{"compound": "isolated system of one neutral bromine atom and one neutral indium atom", "system": "lowest electronic state found, relative to the separate atoms", "method": "scalar-relativistic MP2", "remark": "not checked against measurements", "interatomic potential at 1 Å [eV]": 197.1, "interatomic potential at 1.1 Å [eV]": 125.0, "interatomic potential at 1.2 Å [eV]": 80.91, "interatomic potential at 1.3 Å [eV]": 52.85, "interatomic potential at 1.4 Å [eV]": 34.33, "interatomic potential at 1.5 Å [eV]": 21.80}
{"compound": "isolated system of one neutral indium atom and one neutral tellurium atom", "system": "lowest electronic state found, relative to the separate atoms", "method": "scalar-relativistic PBE0", "remark": "not checked against measurements", "interatomic potential at 1.4 Å [eV]": 50.57, "interatomic potential at 1.5 Å [eV]": 32.99, "interatomic potential at 1.6 Å [eV]": 21.24, "interatomic potential at 1.8 Å [eV]": 7.788, "interatomic potential at 2 Å [eV]": 1.481, "interatomic potential at 2.2 Å [eV]": -1.328}
{"compound": "an isolated pair of neutral Ni and Tc atoms", "system": "lowest electronic state found, relative to the separate atoms", "method": "scalar-relativistic PBE0", "remark": "not checked against measurements", "interatomic potential at 1.3 Å [eV]": 23.16, "interatomic potential at 1.4 Å [eV]": 13.44, "interatomic potential at 1.5 Å [eV]": 7.481, "interatomic potential at 1.6 Å [eV]": 3.667, "interatomic potential at 1.8 Å [eV]": -0.415, "interatomic potential at 2 Å [eV]": -1.731}
{"compound": "an isolated pair of neutral P and As atoms", "system": "lowest electronic state found, relative to the separate atoms", "method": "scalar-relativistic LDA", "remark": "not checked against measurements", "interatomic potential at 0.5 Å [eV]": 985.3, "interatomic potential at 0.6 Å [eV]": 552.3, "interatomic potential at 0.7 Å [eV]": 314.8, "interatomic potential at 0.8 Å [eV]": 190.0, "interatomic potential at 0.9 Å [eV]": 120.5, "interatomic potential at 1 Å [eV]": 78.20}
{"compound": "isolated system of one neutral hafnium atom and one neutral platinum atom", "system": "lowest electronic state found, relative to the separate atoms", "method": "scalar-relativistic CCSD(T)", "remark": "not checked against measurements; lacks spin-orbit coupling, which matters here", "interatomic potential at 1.1 Å [eV]": 170.5, "interatomic potential at 1.2 Å [eV]": 103.6, "interatomic potential at 1.3 Å [eV]": 62.50, "interatomic potential at 1.4 Å [eV]": 36.70, "interatomic potential at 1.5 Å [eV]": 20.31, "interatomic potential at 1.6 Å [eV]": 9.966}
{"compound": "isolated system of one neutral sodium atom and one neutral zinc atom", "system": "lowest electronic state found, relative to the separate atoms", "method": "scalar-relativistic PBE0", "remark": "not checked against measurements", "interatomic potential at 1 Å [eV]": 53.98, "interatomic potential at 1.1 Å [eV]": 34.34, "interatomic potential at 1.2 Å [eV]": 22.65, "interatomic potential at 1.3 Å [eV]": 15.53, "interatomic potential at 1.4 Å [eV]": 11.02, "interatomic potential at 1.5 Å [eV]": 8.044}
{"compound": "an isolated pair of neutral Ar and W atoms", "system": "lowest electronic state found, relative to the separate atoms", "method": "scalar-relativistic CCSD(T)", "remark": "not checked against measurements; lacks spin-orbit coupling, which matters here", "interatomic potential at 1 Å [eV]": 142.7, "interatomic potential at 1.1 Å [eV]": 93.09, "interatomic potential at 1.2 Å [eV]": 62.09, "interatomic potential at 1.3 Å [eV]": 41.95, "interatomic potential at 1.4 Å [eV]": 28.21, "interatomic potential at 1.5 Å [eV]": 18.95}
{"compound": "isolated system of one neutral sodium atom and one neutral krypton atom", "system": "lowest electronic state found, relative to the separate atoms", "method": "scalar-relativistic PBE0", "remark": "not checked against measurements", "interatomic potential at 0.5 Å [eV]": 830.6, "interatomic potential at 0.6 Å [eV]": 488.9, "interatomic potential at 0.7 Å [eV]": 288.8, "interatomic potential at 0.8 Å [eV]": 175.7, "interatomic potential at 0.9 Å [eV]": 112.6, "interatomic potential at 1 Å [eV]": 76.03}
{"compound": "an isolated pair of neutral Ni and Sb atoms", "system": "lowest electronic state found, relative to the separate atoms", "method": "scalar-relativistic r2SCAN", "remark": "not checked against measurements", "interatomic potential at 0.7 Å [eV]": 659.5, "interatomic potential at 0.8 Å [eV]": 403.4, "interatomic potential at 0.9 Å [eV]": 253.5, "interatomic potential at 1 Å [eV]": 158.3, "interatomic potential at 1.1 Å [eV]": 97.87, "interatomic potential at 1.2 Å [eV]": 60.64}
{"compound": "isolated system of one neutral iodine atom and one neutral mercury atom", "system": "lowest electronic state found, relative to the separate atoms", "method": "scalar-relativistic ωB97M-V", "remark": "not checked against measurements", "interatomic potential at 1.5 Å [eV]": 42.40, "interatomic potential at 1.6 Å [eV]": 27.98, "interatomic potential at 1.8 Å [eV]": 11.83, "interatomic potential at 2 Å [eV]": 4.474, "interatomic potential at 2.2 Å [eV]": 1.199, "interatomic potential at 2.4 Å [eV]": -0.147}
{"compound": "isolated system of one neutral cobalt atom and one neutral zirconium atom", "system": "lowest electronic state found, relative to the separate atoms", "method": "scalar-relativistic MP2", "remark": "not checked against measurements; less sure, as one determinant describes the pair poorly; far from CCSD(T), as second order isn't enough", "interatomic potential at 1.2 Å [eV]": 27.46, "interatomic potential at 1.8 Å [eV]": -7.115}
{"compound": "isolated system of one neutral calcium atom and one neutral tin atom", "system": "lowest electronic state found, relative to the separate atoms", "method": "scalar-relativistic PBE0", "remark": "not checked against measurements", "interatomic potential at 0.6 Å [eV]": 1013.1, "interatomic potential at 0.7 Å [eV]": 592.0, "interatomic potential at 0.8 Å [eV]": 365.3, "interatomic potential at 0.9 Å [eV]": 237.8, "interatomic potential at 1 Å [eV]": 160.5, "interatomic potential at 1.1 Å [eV]": 110.4}
{"compound": "isolated system of one neutral silver atom and one neutral rhenium atom", "system": "lowest electronic state found, relative to the separate atoms", "method": "scalar-relativistic LDA", "remark": "not checked against measurements", "interatomic potential at 0.4 Å [eV]": 7869.3, "interatomic potential at 0.45 Å [eV]": 5434.0, "interatomic potential at 0.5 Å [eV]": 3849.0, "interatomic potential at 0.6 Å [eV]": 2083.5, "interatomic potential at 0.7 Å [eV]": 1190.8, "interatomic potential at 0.8 Å [eV]": 692.9}
{"compound": "isolated system of one neutral helium atom and one neutral platinum atom", "system": "lowest electronic state found, relative to the separate atoms", "method": "scalar-relativistic MP2", "remark": "not checked against measurements", "interatomic potential at 0.35 Å [eV]": 699.7, "interatomic potential at 0.4 Å [eV]": 491.8, "interatomic potential at 0.45 Å [eV]": 351.5, "interatomic potential at 0.5 Å [eV]": 254.9}
{"compound": "an isolated pair of neutral Se and Y atoms", "system": "lowest electronic state found, relative to the separate atoms", "method": "scalar-relativistic CCSD(T)", "remark": "not checked against measurements", "interatomic potential at 1 Å [eV]": 170.7, "interatomic potential at 1.1 Å [eV]": 113.6, "interatomic potential at 1.2 Å [eV]": 75.90, "interatomic potential at 1.4 Å [eV]": 33.86, "interatomic potential at 1.5 Å [eV]": 22.01, "interatomic potential at 1.6 Å [eV]": 13.48}
{"compound": "isolated system of one neutral hydrogen atom and one neutral cadmium atom", "system": "lowest electronic state found, relative to the separate atoms", "method": "scalar-relativistic ωB97M-V", "remark": "not checked against measurements", "interatomic potential at 0.05 Å [eV]": 9011.5, "interatomic potential at 0.07 Å [eV]": 5628.6, "interatomic potential at 0.1 Å [eV]": 3274.3, "interatomic potential at 0.125 Å [eV]": 2262.1, "interatomic potential at 0.15 Å [eV]": 1643.7, "interatomic potential at 0.2 Å [eV]": 971.8}